Calculated properties

Calculations on W2Co3Si (P6_3/mmc, hexagonal) with r2SCAN meta-GGA yield an absorption of a small sphere in water (400 to 700 nm) of 10 μm²/μm³ and an absorption of a small sphere in water (700 to 1350 nm) of 3.8 μm²/μm³.
Calculations on KTlPuBr6 (P-31c) with r2SCAN+rVV10 shifted to the HSE06 gap yield a refractive index at 589 nm (across c) of 2.01 and a refractive index at 589 nm (along c) of 2.13.
Calculations on HfNb8 (C2/m, monoclinic) with r2SCAN meta-GGA yield a mean Bader charge (Hf) of 0.71 e and a mean Bader charge (Nb) of -0.09 e.
With r2SCAN meta-GGA, we obtain for Rh3CuZn2 (Cmmm) a site moments (Cu) of 0.11 μB.
With r2SCAN meta-GGA, we obtain for MgFeRh (P4/nmm, tetragonal) a magnetisation of 0.91 T and a spin polarisation at Fermi level of -4 %.
With r2SCAN meta-GGA, we obtain for CuFeCr4Se8 (F-43m, cubic) a net magnetic moment of 0.50 μB per atom.
With r2SCAN+U, we obtain for Sr3CrNb2O9 (P-3m1, trigonal) a site moments (Cr) of 2.27 μB and a site moments (Nb) of -0.19 μB.
Calculations on CaNiRhO4 (C2/c, monoclinic) with r2SCAN+U yield a log moment slope with log volume of 0.31 and a hydrostatic bulk modulus of 110 GPa.
With r2SCAN meta-GGA, we obtain for CsNpF8 (P4/nmm) a hole mass (in the ab plane) of 18 m_e and a hole mass (along c) of 35 m_e.
With r2SCAN meta-GGA, we obtain for Pb2CdO2IBr (Cm, monoclinic) a r2SCAN gap without the coupling of 2.51 eV.
With r2SCAN shifted to the HSE06 gap, we obtain for Sr2SF2 (P-3m1, trigonal) a refractive index at 589 nm (across c) of 1.80 and a refractive index at 589 nm (along c) of 1.81.
Calculations on Tl2SbSe3 (C2/m, monoclinic) with r2SCAN+rVV10 yield an electrons per atom (filled shells, Se 4p) of 4.5 and a band centre from the Fermi level (filled shells, Se 4p) of -2.70 eV.